First-principles data

1. bare (010) surface of NiSi (space group Pnma, b < a and b < c), C atom (in C5H5; bonded to H and 2 C, and to Si of the surface) of reacted MgCp2 (split into C5H5Mg (on Ni) and C5H5 (on Ni and Si)), coverage 0.89 per nm²: PBEsol ΔSCF on r2SCAN+rVV10 geometries (remark: not checked against measurements; the thin slab distorts; the surface is metastable, as it has a lower form; other products may be lower) core-level C 1s binding-energy shift (relative to C bonded to H, 2 C and Mg in gaseous MgCp2, after adding the adsorbate-free surface's work function) -0.92 eV
2. a-InZnO (In:Zn = 1:5), O atom (bonded to 5 Zn; 2.92 Å from the defect) at interstitial H (charge -1; as H on metal; nearest metals Zn at 1.6 Å, In at 2.1 Å, Zn at 2.6 Å, Zn at 3.2 Å and Zn at 3.2 Å): r2SCAN (remark: not checked against measurements; a learned potential made the glass; usually not the lowest form at this charge; without the cell's charged background, about 0.2 eV higher per unit of positive charge; with the core hole its sign may differ) O 1s binding energy shift in the initial-state approximation, relative to the O mean in the pristine film 0.06 eV, O 1s binding energy shift in the initial-state approximation, relative to the same atom without the defect -0.05 eV
3. reaction TeO<sub>2</sub>Br<sub>2</sub>(g) + e⁻ → TeOBr<sub>2</sub>⁻(g) + O(g): ωB97M-V//ωB97X-D3(BJ) (remark: not checked against measurements) thermochemical threshold E<sub>th</sub>(0 K) -0.91 eV
4. P(CH<sub>3</sub>)<sub>3</sub>/Cu(111): detailed balance with unit sticking on rev-vdW-DF2 (remark: this method missed its lab check on binding energies) log10 of the desorption rate constant in s⁻¹ at 200 °C 1.7, log10 of the desorption rate constant in s⁻¹ at 300 °C 4.2, log10 of the desorption rate constant in s⁻¹ at 400 °C 6.0
5. gaseous LaH(NHMe)2, name: hydridobis(methylamido)lanthanum: B2GP-PLYP-D3(BJ)//ωB97X-D3(BJ) (remark: not checked against measurements) vertical IE 8.05 eV, adiabatic ionization energy (rearranged cation) 5.87 eV, VEA 0.20 eV, EA_adiab 0.37 eV, VDE of the anion 0.45 eV
6. nitrogen ingress at the (111) face of rhodium, the most weakly bound atom of an adsorbed layer of 5.3 N atoms/nm² (3 per cell), with the others left on the surface, from its most stable site on the surface to that up to 2.15 Å deep: BEEF-vdW + harmonic transition-state theory on rescaled rev-vdW-DF2 geometries and vibrations (remark: not checked against measurements) lg(k/s⁻¹) at 200 °C -6.4, lg(k/s⁻¹) at 300 °C -3.0, lg(k/s⁻¹) at 400 °C -0.6
7. Ge-alloyed polar Pca2₁ Hf<sub>0.5</sub>Zr<sub>0.5</sub>O<sub>2</sub> with Ge on 6.25% of cation sites, clamped to the polar phase's (111) plane at 0% biaxial strain, in its own lowest orientation, one quasi-random Hf15Zr15Ge2O64 cell: r2SCAN (remark: not checked against measurements) shortest lattice parameter of the pseudocubic cell 5.021 angstrom, median of the three pseudocubic lattice parameters 5.059 angstrom, largest pseudocubic lattice parameter 5.309 angstrom
8. isolated system of one neutral bromine atom and one neutral tungsten atom, lowest electronic state found, head-on collision, by centre-of-mass energy: scalar-relativistic Hartree-Fock (remark: not checked against measurements; lacks spin-orbit coupling, which matters here) closest-approach distance at 1 eV 1.968 angstrom, closest-approach distance at 3 eV 1.879 angstrom, closest-approach distance at 10 eV 1.700 angstrom, closest-approach distance at 30 eV 1.468 angstrom, closest-approach distance at 100 eV 1.181 angstrom
9. monoclinic HfO<sub>2</sub> [P2<sub>1</sub>/c], gold at an interstitial site, charge +3: r2SCAN O Bader charge averaged over 4 atoms located 2.0 Å from the center of the defect -1.12 e, Hf Bader charge averaged over 2 atoms located 2.6 Å from the center of the defect 2.59 e, O Bader charge averaged over 2 atoms located 2.7 Å from the center of the defect -1.34 e, Hf Bader charge averaged over 2 atoms located 3.0 Å from the center of the defect 2.65 e, O Bader charge averaged over 2 atoms located 3.1 Å from the center of the defect -1.35 e, Hf Bader charge averaged over 2 atoms located 3.3 Å from the center of the defect 2.65 e
10. polar orthorhombic (space group No. 29) ZrO<sub>2</sub> co-substituted with Al (3.12% of cation sites) and Sc (3.12% of cation sites) plus compensating O-site vacancies (1.56% of O sites), stress-free, one quasi-random Zr30AlScO63 cell, single domain, axis 1 the long one and 3 along the polarization as counted from fluorite: LDA (remark: not checked against measurements) d33 -2.9 pm/V, d31 0.2 pm/V, d32 -3.0 pm/V, d15 -1.9 pm/V, d24 12.3 pm/V, thin-film piezoelectric coefficient d33,f along c, substrate-clamped -3.92 pm/V
11. a-In–Ga–Zn–O with cation ratio In:Ga:Zn = 5:1:3, O atom (bonded to 3 In and 1 Zn at 2.07 to 2.24 Å), defect-free, quenched sample 3: HSE06 on r2SCAN geometries (remark: such values missed their lab check; a learned potential made the glass) oxygen-17 quadrupolar coupling C_Q -1.12 MHz
12. diamond-cubic Ge [Fd-3m], vanadium (V, which isn't a vacancy) on Ge's site: r2SCAN with HSE06 band edges (remark: a further charge may be stable; this method missed its lab check) most positive stable charge state 0.00 e, lowest value of q among the stable charge states -1 e